Task: estimate the LDA (VWN) result for an isolated sheet of Bi₂Te₃.
Answer: calculated band gap 0.92 eV